Relaxed structures from a DFT study of SF6 adsorbed on aminated monoclinic HfO2(001), with 3.8 bridging NH2 and 3.8 bridging OH per nm²

They can include metastable forms and reference structures, such as a clean host or a free molecule. Learned potentials proposed many of the starting structures, and made any amorphous part.

A slab (F6H24Hf32N8O64S), relaxed in r2SCAN+rVV10 with the first 40 atoms held:
135
Lattice="10.179 0 0 0 10.3684 0 0 0 33" pbc="T T F"
H 4.284 1.05 5.001
H 9.373 1.047 5
H 4.287 6.232 5
H 9.374 6.232 5.001
H 3.098 2.048 5.49
H 8.188 2.046 5.488
H 3.101 7.231 5.486
H 8.187 7.23 5.488
N 3.767 1.36 5.815
N 8.857 1.359 5.814
N 3.769 6.543 5.813
N 8.856 6.543 5.814
O 4.429 3.962 6.258
O 9.518 3.962 6.258
O 4.428 9.146 6.258
O 9.518 9.146 6.258
H 0.518 0.019 6.366
H 5.608 0.019 6.365
H 0.519 5.203 6.365
H 5.607 5.203 6.369
O 1.145 0.739 6.639
O 6.234 0.739 6.64
O 1.146 5.925 6.638
O 6.234 5.923 6.642
Hf 2.993 4.974 7.156
Hf 8.082 4.974 7.157
Hf 2.992 10.159 7.157
Hf 8.082 10.158 7.157
Hf 5.071 2.413 7.383
Hf 10.161 2.412 7.382
Hf 5.071 7.597 7.383
Hf 10.16 7.596 7.383
O 1.775 3.385 7.637
O 6.864 3.384 7.637
O 1.775 8.568 7.637
O 6.864 8.569 7.637
O 3.574 1.24 8.471
O 8.664 1.239 8.471
O 3.574 6.424 8.47
O 8.663 6.423 8.471
O 4.039 3.897 8.774
O 9.127 3.897 8.775
O 4.038 9.082 8.775
O 9.128 9.081 8.775
O 0.783 1.689 9.327
O 5.872 1.689 9.328
O 0.782 6.873 9.327
O 5.872 6.874 9.328
Hf 2.464 2.776 9.657
Hf 7.553 2.776 9.658
Hf 2.463 7.96 9.656
Hf 7.553 7.96 9.658
Hf 4.697 0.223 10.11
Hf 9.787 0.223 10.11
Hf 4.698 5.407 10.11
Hf 9.787 5.407 10.11
O 1.319 4.299 10.369
O 6.409 4.299 10.371
O 1.319 9.482 10.37
O 6.409 9.483 10.37
O 3.128 1.333 11.047
O 8.217 1.333 11.047
O 3.128 6.517 11.046
O 8.217 6.517 11.047
O 3.625 3.839 11.331
O 8.714 3.84 11.334
O 3.624 9.024 11.332
O 8.714 9.024 11.332
O 0.34 0.87 12.014
O 5.431 0.871 12.014
O 0.341 6.055 12.013
O 5.43 6.054 12.015
Hf 2.056 4.948 12.268
Hf 7.147 4.95 12.272
Hf 2.055 10.133 12.269
Hf 7.146 10.134 12.269
Hf 4.289 2.402 12.721
Hf 9.377 2.402 12.723
Hf 4.286 7.586 12.721
Hf 9.377 7.586 12.722
O 0.894 3.464 13.031
O 5.983 3.469 13.037
O 0.891 8.654 13.038
O 5.979 8.654 13.035
O 2.711 1.276 13.611
O 7.797 1.279 13.613
O 2.708 6.461 13.61
O 7.8 6.463 13.614
O 3.188 3.938 13.899
O 8.279 3.943 13.908
O 3.186 9.123 13.904
O 8.276 9.124 13.902
O 4.962 1.817 14.756
O 10.053 1.813 14.753
O 4.959 7.003 14.751
O 10.052 7 14.751
Hf 1.68 2.754 14.983
Hf 6.769 2.761 14.99
Hf 1.68 7.939 14.988
Hf 6.765 7.944 14.986
Hf 3.75 0.212 15.228
Hf 8.838 0.214 15.228
Hf 3.754 5.395 15.224
Hf 8.84 5.402 15.236
O 0.527 4.445 15.681
O 5.615 4.453 15.694
O 0.519 9.63 15.7
O 5.611 9.638 15.695
H 1.148 5.161 15.98
H 6.237 5.176 15.983
H 1.142 10.349 15.99
H 6.233 10.356 15.988
O 2.312 1.22 16.139
O 7.405 1.228 16.141
O 2.322 6.405 16.138
O 7.388 6.407 16.136
N 2.987 3.817 16.554
N 8.074 3.826 16.567
N 2.979 9.005 16.562
N 8.062 9.011 16.558
H 3.653 3.123 16.871
H 8.735 3.13 16.892
H 3.642 8.31 16.887
H 8.73 8.322 16.879
H 2.469 4.118 17.37
H 7.546 4.127 17.378
H 2.459 9.315 17.374
H 7.541 9.314 17.372
F 9.978 6.605 17.695
F 0.749 4.982 18.896
F 1.423 7.089 19.139
S 0.045 6.346 19.241
F 8.84 5.606 19.33
F 9.512 7.711 19.569
F 0.285 6.093 20.773

A slab (F6H24Hf32N8O64S), relaxed in r2SCAN+rVV10 with the first 40 atoms held:
135
Lattice="10.179 0 0 0 10.3684 0 0 0 33" pbc="T T F"
H 4.284 1.05 5.001
H 9.373 1.047 5
H 4.287 6.232 5
H 9.374 6.232 5.001
H 3.098 2.048 5.49
H 8.188 2.046 5.488
H 3.101 7.231 5.486
H 8.187 7.23 5.488
N 3.767 1.36 5.815
N 8.857 1.359 5.814
N 3.769 6.543 5.813
N 8.856 6.543 5.814
O 4.429 3.962 6.258
O 9.518 3.962 6.258
O 4.428 9.146 6.258
O 9.518 9.146 6.258
H 0.518 0.019 6.366
H 5.608 0.019 6.365
H 0.519 5.203 6.365
H 5.607 5.203 6.369
O 1.145 0.739 6.639
O 6.234 0.739 6.64
O 1.146 5.925 6.638
O 6.234 5.923 6.642
Hf 2.993 4.974 7.156
Hf 8.082 4.974 7.157
Hf 2.992 10.159 7.157
Hf 8.082 10.158 7.157
Hf 5.071 2.413 7.383
Hf 10.161 2.412 7.382
Hf 5.071 7.597 7.383
Hf 10.16 7.596 7.383
O 1.775 3.385 7.637
O 6.864 3.384 7.637
O 1.775 8.568 7.637
O 6.864 8.569 7.637
O 3.574 1.24 8.471
O 8.664 1.239 8.471
O 3.574 6.424 8.47
O 8.663 6.423 8.471
O 4.038 3.897 8.774
O 9.128 3.897 8.774
O 4.038 9.082 8.774
O 9.127 9.081 8.775
O 0.783 1.689 9.326
O 5.872 1.689 9.328
O 0.782 6.873 9.327
O 5.871 6.874 9.328
Hf 2.464 2.776 9.657
Hf 7.553 2.776 9.657
Hf 2.464 7.96 9.656
Hf 7.553 7.96 9.658
Hf 4.698 0.223 10.11
Hf 9.787 0.223 10.11
Hf 4.697 5.407 10.11
Hf 9.786 5.407 10.11
O 1.318 4.298 10.37
O 6.409 4.299 10.37
O 1.32 9.483 10.368
O 6.409 9.483 10.371
O 3.128 1.333 11.046
O 8.217 1.333 11.047
O 3.128 6.517 11.046
O 8.217 6.518 11.047
O 3.623 3.84 11.331
O 8.713 3.84 11.332
O 3.625 9.024 11.331
O 8.714 9.024 11.334
O 0.341 0.871 12.013
O 5.43 0.87 12.015
O 0.339 6.054 12.013
O 5.43 6.055 12.013
Hf 2.055 4.949 12.268
Hf 7.146 4.949 12.269
Hf 2.056 10.132 12.268
Hf 7.147 10.135 12.271
Hf 4.285 2.401 12.72
Hf 9.377 2.402 12.722
Hf 4.289 7.587 12.721
Hf 9.376 7.586 12.722
O 0.891 3.47 13.037
O 5.979 3.469 13.034
O 0.893 8.648 13.03
O 5.983 8.653 13.037
O 2.707 1.277 13.61
O 7.8 1.279 13.613
O 2.711 6.461 13.61
O 7.797 6.463 13.613
O 3.186 3.939 13.903
O 8.276 3.94 13.902
O 3.188 9.122 13.899
O 8.279 9.127 13.908
O 4.958 1.818 14.75
O 10.052 1.817 14.75
O 4.962 7.003 14.756
O 10.052 6.997 14.752
Hf 1.68 2.756 14.988
Hf 6.763 2.758 14.984
Hf 1.679 7.938 14.982
Hf 6.769 7.946 14.99
Hf 3.753 0.21 15.225
Hf 8.84 0.218 15.235
Hf 3.75 5.398 15.226
Hf 8.838 5.397 15.228
O 0.518 4.445 15.701
O 5.611 4.454 15.691
O 0.528 9.631 15.677
O 5.614 9.636 15.696
H 1.141 5.165 15.989
H 6.232 5.171 15.987
H 1.148 10.347 15.977
H 6.237 10.36 15.983
O 2.32 1.221 16.138
O 7.386 1.221 16.134
O 2.311 6.404 16.137
O 7.406 6.413 16.141
N 2.983 3.821 16.56
N 8.057 3.824 16.556
N 2.983 9 16.554
N 8.078 9.011 16.567
H 3.646 3.125 16.881
H 8.722 3.135 16.883
H 3.648 8.306 16.874
H 8.739 8.314 16.889
H 2.465 4.128 17.375
H 7.534 4.13 17.369
H 2.463 9.302 17.369
H 7.55 9.311 17.378
F 9.976 1.414 17.707
F 0.639 10.076 18.872
S 0.019 1.104 19.248
F 1.441 1.762 19.168
F 8.771 0.45 19.315
F 9.571 2.503 19.605
F 0.236 0.8 20.774

A slab (F6H24Hf32N8O64S), relaxed in r2SCAN+rVV10 with the first 40 atoms held:
135
Lattice="10.179 0 0 0 10.3684 0 0 0 33" pbc="T T F"
H 4.284 1.05 5.001
H 9.373 1.047 5
H 4.287 6.232 5
H 9.374 6.232 5.001
H 3.098 2.048 5.49
H 8.188 2.046 5.488
H 3.101 7.231 5.486
H 8.187 7.23 5.488
N 3.767 1.36 5.815
N 8.857 1.359 5.814
N 3.769 6.543 5.813
N 8.856 6.543 5.814
O 4.429 3.962 6.258
O 9.518 3.962 6.258
O 4.428 9.146 6.258
O 9.518 9.146 6.258
H 0.518 0.019 6.366
H 5.608 0.019 6.365
H 0.519 5.203 6.365
H 5.607 5.203 6.369
O 1.145 0.739 6.639
O 6.234 0.739 6.64
O 1.146 5.925 6.638
O 6.234 5.923 6.642
Hf 2.993 4.974 7.156
Hf 8.082 4.974 7.157
Hf 2.992 10.159 7.157
Hf 8.082 10.158 7.157
Hf 5.071 2.413 7.383
Hf 10.161 2.412 7.382
Hf 5.071 7.597 7.383
Hf 10.16 7.596 7.383
O 1.775 3.385 7.637
O 6.864 3.384 7.637
O 1.775 8.568 7.637
O 6.864 8.569 7.637
O 3.574 1.24 8.471
O 8.664 1.239 8.471
O 3.574 6.424 8.47
O 8.663 6.423 8.471
O 4.039 3.898 8.774
O 9.128 3.897 8.775
O 4.038 9.082 8.775
O 9.128 9.081 8.775
O 0.783 1.689 9.326
O 5.872 1.69 9.328
O 0.782 6.873 9.327
O 5.872 6.874 9.328
Hf 2.464 2.776 9.657
Hf 7.553 2.776 9.658
Hf 2.464 7.96 9.656
Hf 7.553 7.96 9.658
Hf 4.698 0.223 10.11
Hf 9.787 0.223 10.11
Hf 4.699 5.407 10.11
Hf 9.787 5.407 10.11
O 1.319 4.299 10.369
O 6.41 4.299 10.371
O 1.319 9.482 10.371
O 6.409 9.483 10.37
O 3.128 1.333 11.047
O 8.217 1.334 11.047
O 3.129 6.517 11.046
O 8.217 6.517 11.047
O 3.626 3.84 11.33
O 8.714 3.84 11.334
O 3.624 9.024 11.332
O 8.714 9.024 11.332
O 0.34 0.871 12.013
O 5.431 0.871 12.014
O 0.341 6.056 12.013
O 5.43 6.055 12.015
Hf 2.056 4.949 12.268
Hf 7.147 4.951 12.272
Hf 2.056 10.133 12.269
Hf 7.146 10.134 12.27
Hf 4.289 2.403 12.721
Hf 9.377 2.402 12.723
Hf 4.287 7.586 12.721
Hf 9.378 7.586 12.722
O 0.893 3.466 13.033
O 5.984 3.468 13.036
O 0.891 8.654 13.038
O 5.98 8.654 13.035
O 2.711 1.277 13.611
O 7.798 1.279 13.613
O 2.708 6.462 13.611
O 7.8 6.463 13.614
O 3.188 3.939 13.898
O 8.28 3.943 13.908
O 3.186 9.123 13.903
O 8.277 9.124 13.902
O 4.962 1.818 14.756
O 10.054 1.814 14.753
O 4.96 7.003 14.751
O 10.054 6.999 14.751
Hf 1.681 2.754 14.983
Hf 6.769 2.761 14.989
Hf 1.68 7.94 14.988
Hf 6.765 7.944 14.986
Hf 3.751 0.213 15.227
Hf 8.839 0.214 15.227
Hf 3.754 5.395 15.224
Hf 8.841 5.402 15.236
O 0.528 4.444 15.687
O 5.617 4.454 15.693
O 0.52 9.63 15.7
O 5.612 9.638 15.694
H 1.148 5.16 15.986
H 6.238 5.177 15.982
H 1.143 10.349 15.99
H 6.234 10.356 15.987
O 2.312 1.22 16.139
O 7.406 1.228 16.14
O 2.324 6.407 16.14
O 7.389 6.407 16.136
N 2.991 3.815 16.552
N 8.074 3.826 16.567
N 2.982 9.006 16.561
N 8.063 9.011 16.557
H 3.66 3.122 16.865
H 8.736 3.13 16.89
H 3.644 8.31 16.884
H 8.729 8.322 16.879
H 2.474 4.111 17.371
H 7.547 4.127 17.378
H 2.462 9.313 17.374
H 7.542 9.316 17.371
F 9.984 6.601 17.691
F 0.982 5.162 18.921
F 1.352 7.348 19.104
S 0.093 6.419 19.239
F 9.008 5.491 19.358
F 9.376 7.676 19.541
F 0.377 6.242 20.774

A slab (F6H24Hf32N8O64S), relaxed in r2SCAN+rVV10 with the first 40 atoms held:
135
Lattice="10.179 0 0 0 10.3684 0 0 0 33" pbc="T T F"
H 4.284 1.05 5.001
H 9.373 1.047 5
H 4.287 6.232 5
H 9.374 6.232 5.001
H 3.098 2.048 5.49
H 8.188 2.046 5.488
H 3.101 7.231 5.486
H 8.187 7.23 5.488
N 3.767 1.36 5.815
N 8.857 1.359 5.814
N 3.769 6.543 5.813
N 8.856 6.543 5.814
O 4.429 3.962 6.258
O 9.518 3.962 6.258
O 4.428 9.146 6.258
O 9.518 9.146 6.258
H 0.518 0.019 6.366
H 5.608 0.019 6.365
H 0.519 5.203 6.365
H 5.607 5.203 6.369
O 1.145 0.739 6.639
O 6.234 0.739 6.64
O 1.146 5.925 6.638
O 6.234 5.923 6.642
Hf 2.993 4.974 7.156
Hf 8.082 4.974 7.157
Hf 2.992 10.159 7.157
Hf 8.082 10.158 7.157
Hf 5.071 2.413 7.383
Hf 10.161 2.412 7.382
Hf 5.071 7.597 7.383
Hf 10.16 7.596 7.383
O 1.775 3.385 7.637
O 6.864 3.384 7.637
O 1.775 8.568 7.637
O 6.864 8.569 7.637
O 3.574 1.24 8.471
O 8.664 1.239 8.471
O 3.574 6.424 8.47
O 8.663 6.423 8.471
O 4.038 3.898 8.775
O 9.128 3.897 8.774
O 4.038 9.082 8.774
O 9.127 9.081 8.775
O 0.783 1.689 9.326
O 5.872 1.69 9.328
O 0.782 6.873 9.327
O 5.871 6.875 9.328
Hf 2.464 2.776 9.657
Hf 7.553 2.776 9.657
Hf 2.464 7.96 9.656
Hf 7.553 7.961 9.658
Hf 4.698 0.223 10.11
Hf 9.787 0.224 10.11
Hf 4.697 5.408 10.11
Hf 9.786 5.407 10.11
O 1.318 4.298 10.371
O 6.409 4.299 10.37
O 1.319 9.483 10.369
O 6.409 9.483 10.371
O 3.128 1.334 11.046
O 8.217 1.334 11.047
O 3.127 6.518 11.046
O 8.217 6.518 11.047
O 3.623 3.841 11.332
O 8.713 3.84 11.332
O 3.625 9.024 11.331
O 8.714 9.025 11.334
O 0.341 0.872 12.012
O 5.43 0.871 12.015
O 0.339 6.056 12.014
O 5.43 6.056 12.014
Hf 2.055 4.95 12.269
Hf 7.146 4.95 12.269
Hf 2.056 10.133 12.268
Hf 7.147 10.136 12.272
Hf 4.286 2.402 12.721
Hf 9.377 2.402 12.722
Hf 4.289 7.588 12.721
Hf 9.376 7.587 12.723
O 0.891 3.471 13.038
O 5.979 3.471 13.035
O 0.892 8.651 13.032
O 5.983 8.654 13.037
O 2.707 1.278 13.61
O 7.799 1.28 13.613
O 2.71 6.462 13.611
O 7.797 6.464 13.612
O 3.186 3.94 13.903
O 8.276 3.941 13.902
O 3.187 9.124 13.899
O 8.279 9.128 13.909
O 10.053 1.817 14.75
O 4.959 1.82 14.751
O 4.962 7.003 14.756
O 10.053 6.999 14.753
Hf 1.679 2.757 14.988
Hf 6.764 2.761 14.985
Hf 1.68 7.94 14.984
Hf 6.768 7.947 14.99
Hf 3.753 0.212 15.224
Hf 8.84 0.219 15.236
Hf 3.749 5.398 15.227
Hf 8.838 5.399 15.227
O 0.519 4.447 15.7
O 5.61 4.455 15.693
O 0.527 9.631 15.685
O 5.615 9.639 15.693
H 1.141 5.166 15.991
H 6.232 5.173 15.986
H 1.147 10.347 15.983
H 6.236 10.362 15.982
O 2.322 1.223 16.139
O 7.388 1.224 16.135
O 2.312 6.406 16.139
O 7.404 6.414 16.141
N 2.979 3.823 16.561
N 8.06 3.828 16.556
N 2.987 9.003 16.554
N 8.073 9.012 16.568
H 3.641 3.129 16.887
H 8.728 3.14 16.878
H 3.653 8.309 16.871
H 8.734 8.316 16.893
H 2.459 4.134 17.373
H 7.54 4.132 17.371
H 2.469 9.303 17.37
H 7.545 9.315 17.378
F 9.982 1.443 17.689
F 0.831 10.276 18.937
F 1.384 2.054 19.132
S 0.048 1.238 19.242
F 8.887 0.423 19.339
F 9.438 2.568 19.53
F 0.289 1.036 20.781
